Calculated properties

| crystal | method | remark | result | measured |
|---|---|---|---|---|
| RhGe/InAs(110) Schottky contact | r2SCAN with HSE06 band edges | this method failed a lab check: a barrier's change between two contacts on one III–V crystal; this method failed a lab check: a barrier's change between two nitrides or other such compounds on Si or Ge | Schottky barrier Φ$_n$ -0.379 eV; Schottky barrier Φ$_p$ 0.629 eV | - |
| hexagonal Hf(0001)/cubic CdS(111)A | r2SCAN+rVV10 with HSE06 band edges | this method failed a lab check: a barrier's change between two metals on one substrate | Schottky barrier Φ$_n$ -0.312 eV; Schottky barrier Φ$_p$ 2.42 eV | - |
| amorphous Al0.9Pr0.1O0.91N0.39 on GaN | r2SCAN with hybrid band edges | a learned potential made the glass; this method failed a lab check: barrier for electrons; 4f levels left out | electron barrier from GaN into Al$_{0.9}$Pr$_{0.1}$O$_{0.91}$N$_{0.39}$ 2.06 eV | - |
| tetragonal ZrAl$_3$(001)/cubic ZnGa$_2$O$_4$(100) | r2SCAN+rVV10 with HSE06 band edges | this method failed a lab check: a barrier's change between two metals on one substrate | Schottky barrier Φ$_n$ 0.618 eV; Schottky barrier Φ$_p$ 3.80 eV | - |
| P-3m1 TiTe2(0001) on I-42d CuInS2(101) | r2SCAN+rVV10 with HSE06 band edges | this method failed a lab check: a barrier's change between two metals on one substrate | Schottky barrier Φ$_n$ 0.510 eV; Schottky barrier Φ$_p$ 0.678 eV | - |
| R-3m PtCoO2(0001) on P63/mmc Li3As(0001) | r2SCAN+rVV10 with HSE06 band edges | this method failed a lab check: a barrier's change between two metals on one substrate | Schottky barrier Φ$_n$ 1.08 eV; Schottky barrier Φ$_p$ -0.00188 eV | - |
| 4H-SiC channel with an amorphous Al$_2$O$_3$ dielectric | r2SCAN with hybrid band edges | a learned potential made the glass; this method failed a lab check: barrier for electrons | electron barrier from 4H-SiC into Al$_2$O$_3$ 0.699 eV | the interface of SiC with Al2O3 (amorphous): conduction band offset 1.58 eV (Al2O3's edge is the higher, film, 4H-SiC, barrier height from tunnelling current, Fowler-Nordheim tunnelling) |
| hexagonal C(0001)/monoclinic Nb$_2$O$_5$(001) | r2SCAN+rVV10 with HSE06 band edges | this method failed a lab check: a barrier's change between two metals on one substrate | Schottky barrier Φ$_n$ 0.330 eV; Schottky barrier Φ$_p$ 3.78 eV | - |
| MnSi on GaSb(001) | r2SCAN with HSE06 band edges | this method failed a lab check: a barrier's change between two contacts on one III–V crystal; this method failed a lab check: a barrier's change between two nitrides or other such compounds on Si or Ge | Schottky barrier Φ$_n$ 0.223 eV; Schottky barrier Φ$_p$ 0.314 eV | - |
| Zr on SiGe(001) | r2SCAN with HSE06 band edges | - | Schottky barrier Φ$_n$ 0.309 eV; Schottky barrier Φ$_p$ 0.725 eV | - |
| P63/mmc Nb2AlC(0001) on Cc Ga2S3(010) | r2SCAN+rVV10 with HSE06 band edges | this method failed a lab check: a barrier's change between two metals on one substrate | Schottky barrier Φ$_n$ 1.76 eV; Schottky barrier Φ$_p$ 1.21 eV | - |
| tetragonal HfH$_2$(101)/hexagonal LaSeF(10$\bar{1}$0) | r2SCAN+rVV10 with HSE06 band edges | this method failed a lab check: a barrier's change between two metals on one substrate | Schottky barrier Φ$_n$ 0.322 eV; Schottky barrier Φ$_p$ 2.13 eV | - |
| orthorhombic CuTe(001)/TiO$_2$(110) (P4$_2$/mnm) | r2SCAN+rVV10 with HSE06 band edges | this method failed a lab check: a barrier's change between two metals on one substrate | Schottky barrier Φ$_n$ 0.612 eV; Schottky barrier Φ$_p$ 2.76 eV | - |
| cubic Pd(100)/cubic CdSe(100) | r2SCAN+rVV10 with HSE06 band edges | this method failed a lab check: a barrier's change between two metals on one substrate | Schottky barrier Φ$_n$ 0.513 eV; Schottky barrier Φ$_p$ 0.877 eV | Pd on CdSe: Schottky barrier for electrons 0.42 eV (n-type) |
| rhombohedral B$_{13}$C$_2$(01$\bar{1}$2)/rhombohedral BiFeO$_3$(11$\bar{2}$0) | r2SCAN+rVV10 with HSE06 band edges | this method failed a lab check: a barrier's change between two metals on one substrate | Schottky barrier Φ$_n$ 1.22 eV; Schottky barrier Φ$_p$ 2.16 eV | - |
| TaN(10$\bar{1}$1) (P$\bar{6}$2m)/cubic BeS(110) | r2SCAN+rVV10 with HSE06 band edges | this method failed a lab check: a barrier's change between two metals on one substrate | Schottky barrier Φ$_n$ 1.07 eV; Schottky barrier Φ$_p$ 3.01 eV | - |
| cubic PrMg(100)/cubic BeSe(110) | r2SCAN+rVV10 with HSE06 band edges | this method failed a lab check: a barrier's change between two metals on one substrate; 4f levels left out | Schottky barrier Φ$_n$ 0.991 eV; Schottky barrier Φ$_p$ 2.34 eV | - |
| cubic Ag(111)/rhombohedral RbLuO$_2$(0001) | r2SCAN+rVV10 with HSE06 band edges | this method failed a lab check: a barrier's change between two metals on one substrate | Schottky barrier Φ$_n$ 4.43 eV; Schottky barrier Φ$_p$ 0.743 eV | - |
| Pt$_3$Sn(111)/ML WSSe (S side down) junction | r2SCAN+rVV10 with HSE06 band edges | this method failed a lab check: a barrier's change between two contacts, against spectra | Schottky barrier Φ$_n$ 0.819 eV; Schottky barrier Φ$_p$ 1.11 eV | - |
| monoclinic Ni$_3$Sn$_4$(100)/orthorhombic BaH$_2$(100) | r2SCAN+rVV10 with HSE06 band edges | this method failed a lab check: a barrier's change between two metals on one substrate | Schottky barrier Φ$_n$ 1.21 eV; Schottky barrier Φ$_p$ 2.68 eV | - |
| MoSi$_2$(110)/ML GeS junction | r2SCAN+rVV10 with HSE06 band edges | the sheet didn't stay whole; this method failed a lab check: a barrier's change between two contacts, against spectra | Schottky barrier Φ$_n$ 0.949 eV; Schottky barrier Φ$_p$ 1.45 eV | - |
| tetragonal CuAl$_2$(110)/monoclinic BiS$_2$(10$\bar{1}$) | r2SCAN+rVV10 with HSE06 band edges | this method failed a lab check: a barrier's change between two metals on one substrate | Schottky barrier Φ$_n$ 0.345 eV; Schottky barrier Φ$_p$ 1.08 eV | - |
| cubic Al(100)/tetragonal TlInSe$_2$(110) | r2SCAN+rVV10 with HSE06 band edges | this method failed a lab check: a barrier's change between two metals on one substrate | Schottky barrier Φ$_n$ 0.236 eV; Schottky barrier Φ$_p$ 0.712 eV | - |
| NbSi$_2$/AlP(110) Schottky contact | r2SCAN with HSE06 band edges | this method failed a lab check: a barrier's change between two contacts on one III–V crystal; this method failed a lab check: a barrier's change between two nitrides or other such compounds on Si or Ge | Schottky barrier Φ$_n$ 0.551 eV; Schottky barrier Φ$_p$ 1.71 eV | - |